Relaxed structures from a DFT study of these cases:
- an In dangling bond (backed by two P and one O) with added F near the interface of Al2O3 on In-terminated InP(001)
- an In dangling bond (backed by two P and one O) near the interface of Al2O3 on In-terminated InP(001)

They can include metastable forms and reference structures, such as a clean host or a free molecule. Learned potentials proposed many of the starting structures, and made any amorphous part.

A periodic cell (Al58FHIn56O98P48), relaxed in HSE06:
262
Lattice="11.8136 0 0 0 11.8136 0 0.3338 0.4991 31.6408" pbc="T T T"
In 6.419 5.701 0.023
In 0.494 0.138 0.076
O 7.854 10.824 0.103
In 8.973 3.065 0.168
In 2.732 3.313 0.244
In 11.497 6.296 0.179
In 6.06 0.032 0.436
In 8.898 9.215 0.885
In 2.91 9.097 0.979
P 4.505 4.731 1.573
P 7.408 1.765 1.712
P 10.282 4.645 1.71
P 1.526 1.703 1.827
P 1.353 7.412 1.848
P 7.303 7.47 1.774
P 10.62 10.758 1.857
P 4.535 10.626 2.039
In 8.953 0.285 3.209
In 11.801 3.179 3.197
In 5.886 3.25 3.158
In 3.046 6.062 3.225
In 8.83 6.078 3.262
In 11.835 9.096 3.317
In 2.957 0.311 3.389
In 5.955 8.972 3.366
P 4.52 1.756 4.748
P 1.528 4.603 4.687
P 7.368 4.62 4.746
P 10.345 7.562 4.719
P 7.483 10.548 4.684
P 10.353 1.749 4.755
P 4.408 7.563 4.787
P 1.531 10.539 4.793
In 5.979 0.198 6.172
In 11.822 0.221 6.202
In 2.982 3.163 6.219
In 8.863 3.175 6.233
In 5.923 6.098 6.235
In 11.864 6.094 6.166
In 8.903 9.062 6.202
In 2.977 9.067 6.272
P 1.508 1.675 7.683
P 7.417 1.665 7.699
P 4.449 4.625 7.706
P 10.378 4.642 7.675
P 1.491 7.561 7.694
P 7.413 7.595 7.679
P 10.368 10.535 7.684
P 4.49 10.555 7.679
In 8.903 6.119 9.146
In 2.987 0.195 9.153
In 8.895 0.186 9.17
In 5.933 3.143 9.165
In 11.836 3.146 9.156
In 2.97 6.09 9.171
In 11.821 9.038 9.159
In 5.935 9.061 9.163
P 4.457 1.669 10.636
P 10.38 1.657 10.64
P 1.487 4.625 10.647
P 7.425 4.639 10.614
P 4.467 7.555 10.628
P 1.497 10.515 10.609
P 7.414 10.522 10.641
P 10.366 7.563 10.663
In 5.957 0.211 12.107
In 2.959 3.133 12.099
In 8.905 3.167 12.083
In 5.96 6.101 12.117
In 2.948 9.01 12.065
In 8.86 9.025 12.12
In 11.842 11.963 12.118
In 11.835 6.079 12.157
P 4.45 10.481 13.483
P 1.502 1.647 13.57
P 7.435 1.716 13.557
P 4.465 4.604 13.558
P 10.376 4.575 13.629
P 1.494 7.585 13.624
P 7.421 7.55 13.648
P 10.306 10.513 13.584
In 5.911 3.124 15.049
In 3.008 6.072 15.03
In 5.927 9.123 15.031
In 3.01 11.943 14.956
In 8.926 0.285 15.069
In 11.764 2.992 15.118
In 8.897 6.025 15.118
In 11.705 8.986 15.071
P 4.642 1.403 16.442
P 1.592 4.487 16.431
P 1.392 10.585 16.399
P 4.536 7.535 16.513
P 7.288 10.728 16.471
P 7.379 4.561 16.627
P 10.538 1.405 16.679
P 10.422 7.412 16.655
In 2.781 8.896 17.626
In 8.823 9.102 17.58
In 3.066 2.848 17.672
In 8.873 2.847 17.831
In 6.308 6.43 17.99
In 0.199 5.733 18.107
In 6.085 0.341 18.443
F 10.172 4.496 18.425
O 1.279 7.617 18.403
O 7.287 8.1 18.629
In 1.075 11.718 18.665
O 1.572 1.923 18.855
O 7.808 1.469 19.108
O 4.428 3.327 19.157
O 2.712 10.335 19.198
O 8.598 10.231 19.397
O 3.491 6.053 19.664
O 4.366 0.708 19.757
O 5.633 10.253 19.824
O 0.729 4.637 19.9
Al 0.812 8.266 19.919
Al 7.118 9.298 19.934
Al 4.627 4.82 20.003
O 6.132 5.783 19.991
O 11.164 9.22 19.999
Al 1.122 2.925 20.233
Al 3.999 10.871 20.308
O 11.633 11.651 20.285
Al 10.057 10.688 20.364
Al 4.389 2.246 20.75
Al 7.977 1.455 20.926
O 11.741 7.049 20.889
O 11.409 2.473 20.986
O 2.242 8.335 21.001
O 6.261 2.196 21.111
Al 3.126 6.831 21.134
O 2.59 2.951 21.237
O 9.54 0.494 21.306
Al 0.466 5.498 21.407
O 7.127 8.252 21.412
Al 6.2 6.709 21.543
O 8.546 3.107 21.633
O 4.756 4.019 21.592
Al 10.799 8.43 21.669
Al 11.372 0.815 21.847
O 9.468 9.696 21.756
O 3.171 10.665 21.958
Al 10.261 3.271 22.11
Al 6.697 3.69 22.108
O 2.136 5.664 22.107
O 7.311 11.972 22.107
O 4.55 6.945 22.152
O 4.279 1.171 22.341
O 10.895 4.919 22.374
Al 2.121 9.285 22.544
O 1.242 0.927 22.572
Al 3.058 4.089 22.591
O 6.915 5.449 22.569
O 9.731 7.435 22.695
O 0.299 9.137 22.672
Al 5.962 1.082 22.791
Al 8.337 8.631 22.764
Al 8.935 11.495 22.996
Al 2.852 12.142 23.007
O 10.817 11.512 23.264
O 10.965 2.32 23.43
O 6.51 2.684 23.547
Al 10.203 6.033 23.64
O 2.825 8.114 23.723
O 1.576 3.761 23.753
O 4.118 4.772 23.867
O 8.442 10.022 23.942
Al 1.03 2.065 23.966
Al 3.771 6.581 23.962
Al 11.774 10.286 24.012
O 8.799 1.129 24.128
O 7.51 7.731 24.088
O 1.787 10.367 24.211
Al 7.211 6.019 24.263
O 2.774 1.27 24.542
O 8.899 5.212 24.457
O 6.128 0.447 24.57
O 11.671 6.384 24.581
Al 7.306 1.747 24.782
Al 1.138 5.127 24.871
O 5.233 6.833 24.909
Al 10.252 1.648 25.084
Al 2.37 8.978 25.204
O 12.039 1.452 25.412
Al 4.99 4.645 25.403
O 6.742 4.786 25.434
O 2.572 5.975 25.378
Al 8.11 8.979 25.357
O 10.969 9.594 25.414
O 6.308 9.594 25.643
O 9.404 7.621 25.777
Al 8.474 4.143 25.913
Al 11.323 7.796 25.876
O 10.171 3.337 25.97
Al 3.661 1.454 26.07
O 4.56 3.032 26.132
Al 5.368 8.176 26.082
Al 6.043 11.285 26.056
O 7.786 2.51 26.234
O 1.215 8.338 26.346
O 3.688 8.779 26.33
O 9.696 0.488 26.485
O 1.001 4.312 26.45
O 4.541 11.873 26.74
O 8.568 9.748 26.937
Al 10.24 10.547 26.894
Al 0.72 1.006 27.004
O 4.46 5.369 27.039
Al 2.585 5.116 27.147
Al 11.376 3.615 27.241
O 11.074 6.565 27.2
O 12.03 11.206 27.245
O 2.359 1.474 27.31
Al 9.309 6.665 27.252
O 6.551 7.478 27.264
O 8.634 5.066 27.45
O 6.902 12.114 27.414
Al 8.396 1.309 27.587
Al 2.572 8.127 27.722
Al 4.778 3.683 27.891
O 11.505 2.022 28.047
O 1.908 6.466 28.1
Al 5.534 6.353 28.278
Al 7.665 8.873 28.291
O 3.037 3.827 28.372
O 10.812 9.439 28.423
O 4.146 7.604 28.505
Al 5.364 12.222 28.536
O 4.853 2.116 28.625
O 6.141 4.65 28.633
Al 12.073 6.16 28.558
O 8.548 2.699 28.746
O 8.837 7.485 28.684
O 6.123 9.697 28.698
O 11.66 4.456 28.817
O 1.987 9.564 28.832
Al 0.393 10.399 28.775
Al 3.036 1.959 28.943
Al 7.863 4.27 28.916
O 9.185 12.147 29.038
O 3.674 11.977 29.333
Al 10.629 1.252 29.418
Al 5.157 8.571 29.582
Al 10.023 8.413 29.688
O 11.48 7.126 29.821
O 8.505 9.562 29.782
O 11.766 11.74 29.901
O 6.056 7.083 29.958
Al 3.011 10.531 29.956
Al 8.009 11.219 29.983
O 6.427 12.076 30.022
O 1.708 2.17 30.142
Al 0.542 3.511 30.178
O 8.085 4.828 30.634
O 10.876 2.516 30.723
O 4.139 9.387 30.708
H 4.238 3.036 30.854
O 1.259 4.744 31.212
O 10.367 8.432 31.445
O 2.096 10.853 31.413

A periodic cell (Al58FH2In56O98P48, charge -1), relaxed in r2SCAN:
263
Lattice="11.8136 0 0 0 11.8136 0 0.3338 0.4991 31.6408" pbc="T T T"
In 6.459 5.727 0.001
In 0.51 0.134 0.079
In 8.986 3.056 0.142
O 7.897 10.852 0.105
In 2.762 3.311 0.228
In 11.501 6.31 0.164
In 6.07 0.049 0.421
In 8.929 9.237 0.919
In 2.94 9.086 1.003
P 4.52 4.766 1.529
P 7.414 1.786 1.693
P 10.286 4.654 1.68
P 1.541 1.721 1.821
P 1.353 7.414 1.837
P 7.315 7.496 1.762
P 10.649 10.789 1.858
P 4.552 10.649 2.024
In 5.894 3.289 3.135
In 8.969 0.318 3.206
In 11.813 3.207 3.185
In 3.064 6.075 3.212
In 8.855 6.101 3.249
In 0.049 9.119 3.32
In 2.974 0.331 3.386
In 5.979 9.01 3.366
P 4.544 1.784 4.721
P 10.364 1.788 4.748
P 1.537 4.631 4.668
P 7.388 4.647 4.719
P 10.366 7.588 4.71
P 7.506 10.585 4.68
P 4.418 7.599 4.758
P 1.555 10.564 4.793
In 6.016 0.259 6.18
In 11.843 0.26 6.197
In 2.999 3.191 6.192
In 8.859 3.199 6.242
In 0.095 6.147 6.177
In 5.949 6.141 6.203
In 8.928 9.096 6.203
In 2.991 9.081 6.283
P 4.468 4.668 7.624
P 10.396 4.682 7.641
P 4.513 10.597 7.648
P 1.529 1.716 7.677
P 7.403 1.737 7.73
P 1.543 7.577 7.724
P 7.43 7.633 7.672
P 10.389 10.578 7.678
In 3.004 0.213 9.146
In 11.837 3.191 9.147
In 8.951 6.169 9.137
In 11.863 9.084 9.147
In 8.908 0.246 9.156
In 5.875 3.268 9.249
In 3.077 6.069 9.248
In 5.969 9.137 9.156
P 4.476 1.636 10.638
P 10.403 1.691 10.641
P 1.432 4.686 10.637
P 7.527 4.684 10.617
P 4.493 7.691 10.63
P 1.49 10.586 10.624
P 7.464 10.567 10.645
F 4.489 4.67 10.666
P 10.396 7.632 10.65
In 3.078 3.292 12.009
In 5.892 6.057 12.044
In 5.991 0.236 12.109
In 8.961 3.213 12.094
In 2.959 9.094 12.064
In 8.892 9.06 12.132
In 11.872 0.244 12.163
In 11.834 6.144 12.157
P 1.533 1.819 13.55
P 4.464 10.541 13.499
P 7.461 1.772 13.564
P 7.453 7.543 13.605
P 1.519 7.638 13.623
P 10.348 10.552 13.61
P 10.396 4.645 13.658
P 4.482 4.652 13.676
In 3.02 0.271 14.885
In 5.998 9.141 14.951
In 8.913 0.295 15.057
In 5.955 3.168 15.102
In 2.991 6.126 15.076
In 11.766 9.031 15.11
In 11.859 3.174 15.157
In 8.927 6.09 15.155
P 1.412 10.744 16.361
P 4.628 1.46 16.46
P 4.608 7.592 16.459
P 7.275 10.76 16.457
P 1.546 4.697 16.605
P 10.404 1.643 16.656
P 7.442 4.572 16.66
P 10.483 7.45 16.735
In 2.966 9.128 17.444
In 8.811 9.121 17.535
In 3.034 2.934 17.648
In 6.318 6.429 17.962
In 0.322 0.421 18.171
In 8.848 2.983 18.171
In 6.031 0.342 18.442
In 0.448 6.164 18.45
O 1.485 7.946 18.36
O 7.296 8.101 18.607
O 1.496 2.018 18.785
O 7.759 1.397 19.146
O 4.418 3.303 19.159
H 9.615 4.03 19.317
O 2.646 10.151 19.312
O 8.595 10.24 19.363
O 3.343 5.974 19.671
Al 1.287 8.995 19.74
O 4.297 0.667 19.765
O 5.6 10.227 19.812
O 0.667 4.589 19.912
Al 7.112 9.29 19.917
Al 4.567 4.811 19.995
O 6.043 5.813 19.973
O 11.39 9.334 19.989
O 11.514 11.778 20.104
Al 1.086 2.911 20.234
Al 10.07 10.653 20.321
Al 3.949 10.832 20.321
O 11.691 6.939 20.632
Al 4.341 2.219 20.739
Al 7.923 1.41 20.953
O 11.375 2.458 21.009
O 6.211 2.167 21.129
Al 3.041 6.792 21.142
O 2.228 8.316 21.097
O 2.557 2.918 21.228
O 9.491 0.448 21.336
Al 0.397 5.486 21.395
O 7.118 8.229 21.388
Al 6.157 6.709 21.537
Al 10.927 8.333 21.497
O 4.712 4.007 21.588
O 9.534 9.548 21.614
O 8.488 3.052 21.703
Al 11.338 0.786 21.79
O 3.15 10.633 21.992
Al 10.216 3.247 22.133
Al 6.649 3.668 22.124
O 2.064 5.636 22.138
O 4.493 6.897 22.141
O 7.26 11.943 22.136
O 4.229 1.165 22.347
O 10.873 4.879 22.4
O 1.201 0.89 22.55
Al 3.022 4.059 22.587
O 6.869 5.434 22.557
O 9.819 7.382 22.633
Al 2.121 9.242 22.622
Al 8.428 8.566 22.68
O 0.301 9.051 22.677
Al 5.907 1.062 22.804
Al 8.907 11.512 23.007
Al 2.815 12.118 22.998
O 10.802 11.464 23.217
O 10.926 2.298 23.455
O 6.44 2.671 23.575
Al 10.189 6.012 23.646
O 1.565 3.709 23.764
O 2.84 8.09 23.788
O 4.099 4.729 23.876
O 8.496 9.979 23.863
Al 0.982 2.025 23.956
Al 3.772 6.547 23.974
O 7.566 7.701 24.025
Al 11.728 10.217 23.978
O 8.761 1.11 24.154
O 1.744 10.324 24.238
Al 7.159 6.016 24.254
O 8.872 5.189 24.45
O 2.74 1.21 24.547
O 6.087 0.424 24.579
O 11.665 6.347 24.593
Al 7.259 1.732 24.801
Al 1.128 5.089 24.866
O 5.272 6.841 24.852
Al 10.23 1.631 25.098
Al 2.357 8.964 25.253
Al 8.13 8.951 25.29
O 12.016 1.413 25.415
Al 4.986 4.517 25.384
O 6.721 4.753 25.422
O 2.561 5.943 25.385
O 10.951 9.556 25.41
O 6.318 9.561 25.578
O 9.402 7.585 25.76
Al 8.454 4.125 25.9
Al 11.319 7.754 25.873
O 10.151 3.312 25.982
Al 5.369 8.16 26.048
Al 6.039 11.235 26.049
Al 3.648 1.37 26.062
O 4.571 2.934 26.129
O 7.762 2.494 26.248
O 0.998 4.264 26.45
O 1.201 8.304 26.384
O 3.69 8.738 26.364
O 9.685 0.459 26.486
O 4.524 11.788 26.74
O 8.547 9.722 26.895
Al 10.227 10.514 26.882
Al 0.718 0.961 26.996
O 4.463 5.302 27
Al 2.582 5.07 27.141
Al 11.37 3.577 27.242
O 11.06 6.52 27.197
Al 9.295 6.637 27.24
O 6.53 7.446 27.236
O 12.033 11.158 27.235
O 2.357 1.422 27.311
O 8.607 5.043 27.441
O 6.899 12.077 27.398
Al 8.384 1.283 27.591
Al 2.563 8.068 27.748
Al 4.783 3.623 27.892
O 11.506 1.98 28.043
O 1.893 6.407 28.108
Al 5.526 6.313 28.257
Al 7.625 8.857 28.251
O 3.042 3.776 28.367
O 10.779 9.42 28.414
O 4.124 7.523 28.536
Al 5.358 12.137 28.53
O 4.861 2.049 28.617
O 6.126 4.613 28.64
Al 12.053 6.121 28.561
O 6.047 9.68 28.606
O 8.813 7.472 28.658
O 8.528 2.672 28.76
O 11.642 4.417 28.821
Al 0.384 10.352 28.77
Al 3.043 1.903 28.943
Al 7.855 4.252 28.911
O 1.974 9.506 28.853
O 9.197 12.121 29.032
O 3.662 11.926 29.335
Al 10.65 1.21 29.423
Al 5.145 8.543 29.561
Al 9.983 8.4 29.676
O 11.444 7.107 29.803
O 8.443 9.542 29.756
O 6.106 7.089 29.914
O 11.781 11.697 29.897
Al 2.997 10.486 29.972
Al 8.033 11.211 29.997
O 6.43 12.016 30.011
O 1.718 2.14 30.14
Al 0.556 3.487 30.177
O 8.113 4.842 30.606
O 10.899 2.477 30.723
O 4.149 9.356 30.709
H 4.267 2.982 30.864
O 1.279 4.74 31.182
O 10.366 8.461 31.422
O 2.097 10.826 31.432

A periodic cell (Al58FH2In56O98P48, charge +1), relaxed in r2SCAN:
263
Lattice="11.8136 0 0 0 11.8136 0 0.3338 0.4991 31.6408" pbc="T T T"
In 0.503 0.149 0.053
In 8.958 3.037 0.093
In 11.494 6.297 0.144
O 7.866 10.868 0.098
In 2.742 3.295 0.189
In 6.045 0.084 0.388
In 8.905 9.242 0.868
In 2.929 9.106 0.986
P 4.504 4.759 1.521
P 10.23 4.655 1.644
P 7.398 1.794 1.692
P 1.528 1.726 1.815
P 1.334 7.434 1.815
P 7.296 7.505 1.751
P 10.623 10.796 1.837
P 4.532 10.69 2.001
In 11.745 3.2 3.103
In 5.877 3.294 3.118
In 8.947 0.317 3.181
In 3.045 6.093 3.153
In 8.826 6.101 3.223
In 5.973 9.057 3.304
In 11.84 9.129 3.283
In 2.969 0.353 3.373
P 1.436 4.672 4.567
P 10.345 1.79 4.737
P 7.366 4.646 4.738
P 10.333 7.602 4.687
P 4.379 7.667 4.69
P 7.483 10.601 4.685
P 4.53 1.812 4.754
P 1.533 10.583 4.771
In 2.814 3.181 6.043
In 11.852 6.149 6.131
In 5.967 6.277 6.084
In 5.976 0.237 6.187
In 11.83 0.267 6.174
In 8.889 3.228 6.234
In 2.987 9.134 6.246
In 8.913 9.103 6.183
P 4.158 4.951 7.352
P 7.543 1.609 7.71
P 1.53 1.711 7.678
P 10.419 4.674 7.672
P 1.508 7.61 7.662
P 7.434 7.628 7.678
P 10.432 10.531 7.662
P 4.519 10.574 7.689
F 5.157 3.787 8.061
In 3.027 0.226 9.143
In 8.956 6.157 9.13
In 11.868 3.177 9.165
In 2.934 6.201 9.231
In 5.977 9.094 9.182
In 11.875 9.078 9.171
In 9.014 11.952 9.195
In 6.397 2.771 9.61
P 1.536 10.573 10.631
P 4.476 1.636 10.734
P 10.431 1.684 10.666
P 1.521 4.655 10.659
P 7.541 4.702 10.709
P 4.522 7.581 10.655
P 10.415 7.595 10.66
P 7.467 10.541 10.669
In 3.012 3.211 12.144
In 2.984 9.047 12.078
In 8.935 9.056 12.146
In 11.891 0.205 12.18
In 9.025 3.2 12.18
In 5.994 6.132 12.192
In 11.88 6.128 12.18
In 6.01 11.99 12.202
P 4.474 10.484 13.529
P 1.523 1.764 13.609
P 7.489 1.751 13.588
P 4.505 4.643 13.621
P 1.535 7.629 13.638
P 10.373 10.538 13.632
P 10.454 4.641 13.694
P 7.521 7.564 13.665
In 3.053 12.046 14.932
In 6.021 9.133 15.018
In 8.944 0.28 15.097
In 5.972 3.158 15.108
In 3.015 6.115 15.078
In 11.784 9.017 15.147
In 11.877 3.165 15.232
In 8.974 6.065 15.213
P 1.431 10.729 16.38
P 4.652 1.456 16.465
P 4.623 7.565 16.473
P 7.301 10.757 16.482
P 1.588 4.692 16.617
P 10.425 1.623 16.691
P 7.451 4.56 16.663
P 10.511 7.442 16.765
In 2.991 9.114 17.473
In 8.84 9.116 17.573
In 3.052 2.914 17.673
In 6.342 6.418 17.987
In 0.351 0.392 18.217
In 8.859 2.971 18.201
O 1.485 7.959 18.355
In 6.039 0.336 18.484
In 0.502 6.156 18.49
O 7.298 8.11 18.609
O 1.497 2.02 18.787
O 7.768 1.395 19.154
O 4.433 3.311 19.159
H 9.623 4.068 19.296
O 2.639 10.162 19.309
O 8.59 10.252 19.371
O 3.322 5.976 19.669
Al 1.276 9.002 19.745
O 4.287 0.678 19.755
O 5.599 10.244 19.799
O 0.666 4.583 19.921
Al 7.11 9.297 19.927
Al 4.554 4.818 20.005
O 6.031 5.82 19.977
O 11.373 9.332 19.97
O 11.522 11.774 20.133
Al 1.083 2.903 20.246
Al 10.066 10.663 20.34
Al 3.94 10.844 20.329
O 11.702 6.939 20.627
Al 4.343 2.223 20.752
Al 7.92 1.412 20.969
O 11.362 2.462 20.999
O 6.209 2.167 21.126
Al 3.032 6.797 21.147
O 2.227 8.323 21.09
O 2.558 2.92 21.228
O 9.485 0.449 21.343
Al 0.395 5.485 21.408
O 7.11 8.235 21.388
Al 6.151 6.715 21.548
Al 10.92 8.331 21.493
O 4.707 4.007 21.59
O 9.528 9.545 21.613
O 8.484 3.057 21.697
Al 11.326 0.804 21.825
O 3.145 10.635 21.988
Al 10.209 3.252 22.131
Al 6.644 3.67 22.127
O 2.06 5.638 22.14
O 4.486 6.897 22.138
O 7.252 11.941 22.139
O 4.226 1.157 22.344
O 10.868 4.881 22.403
O 1.199 0.896 22.552
Al 3.015 4.061 22.594
O 6.864 5.434 22.556
O 9.813 7.379 22.624
Al 2.116 9.245 22.621
Al 8.424 8.567 22.683
O 0.295 9.059 22.665
Al 5.901 1.058 22.815
Al 8.897 11.515 23.02
Al 2.809 12.115 23.003
O 10.791 11.465 23.229
O 10.922 2.28 23.436
O 6.434 2.671 23.575
Al 10.181 6.016 23.648
O 1.555 3.714 23.762
O 2.833 8.092 23.785
O 4.093 4.731 23.876
O 8.49 9.98 23.865
Al 0.989 2.027 23.961
Al 3.762 6.549 23.978
O 7.557 7.702 24.022
Al 11.723 10.216 23.977
O 8.748 1.118 24.158
O 1.741 10.329 24.231
Al 7.154 6.017 24.254
O 8.865 5.19 24.447
O 2.736 1.217 24.546
O 6.078 0.428 24.585
O 11.66 6.354 24.589
Al 7.247 1.74 24.812
Al 1.121 5.095 24.867
O 5.266 6.839 24.853
Al 10.224 1.63 25.094
Al 2.353 8.968 25.25
Al 8.122 8.953 25.293
O 12.01 1.425 25.414
Al 4.98 4.526 25.385
O 6.716 4.754 25.422
O 2.555 5.947 25.385
O 10.945 9.557 25.409
O 6.313 9.564 25.58
O 9.393 7.588 25.754
Al 8.448 4.128 25.895
Al 11.313 7.76 25.869
O 10.144 3.313 25.972
Al 5.363 8.162 26.043
Al 3.644 1.378 26.06
O 4.563 2.943 26.131
Al 6.032 11.236 26.051
O 7.752 2.501 26.26
O 1.196 8.31 26.382
O 3.686 8.742 26.361
O 9.68 0.466 26.488
O 0.991 4.271 26.451
O 4.518 11.797 26.745
O 8.542 9.724 26.9
Al 10.22 10.518 26.878
Al 0.711 0.967 26.994
O 4.454 5.31 27.002
Al 2.575 5.077 27.139
Al 11.36 3.583 27.235
O 11.051 6.525 27.19
Al 9.286 6.641 27.234
O 6.522 7.454 27.241
O 12.024 11.165 27.231
O 2.349 1.431 27.308
O 8.604 5.044 27.436
O 6.891 12.082 27.398
Al 8.376 1.288 27.591
Al 2.557 8.074 27.744
Al 4.774 3.634 27.89
O 11.505 1.99 28.047
O 1.89 6.413 28.108
Al 5.514 6.321 28.254
Al 7.624 8.856 28.254
O 3.033 3.785 28.376
O 10.773 9.424 28.414
Al 12.048 6.127 28.547
O 4.117 7.536 28.539
Al 5.345 12.153 28.518
O 4.853 2.063 28.622
O 6.117 4.622 28.641
O 6.058 9.69 28.625
O 8.808 7.472 28.659
O 8.532 2.676 28.777
O 11.627 4.426 28.817
Al 0.378 10.356 28.762
Al 3.035 1.911 28.933
Al 7.845 4.257 28.896
O 1.968 9.513 28.85
O 9.183 12.119 29.029
O 3.651 11.941 29.335
Al 10.633 1.211 29.41
Al 5.139 8.554 29.56
Al 9.984 8.396 29.67
O 11.445 7.113 29.794
O 8.445 9.539 29.776
O 6.094 7.096 29.918
O 11.773 11.705 29.89
Al 2.989 10.497 29.961
Al 8.009 11.209 29.982
O 6.415 12.032 29.998
O 1.725 2.161 30.155
Al 0.541 3.494 30.162
O 8.093 4.847 30.598
O 10.895 2.471 30.723
O 4.143 9.372 30.709
H 4.303 2.969 30.896
O 1.256 4.74 31.19
O 10.358 8.442 31.426
O 2.086 10.84 31.425
In 6.781 6.224 31.626
